- AlInGa2O4F4 (#38): GGA-PBEsol mean distance from In to its 5 nearest neighbours 2.051 Å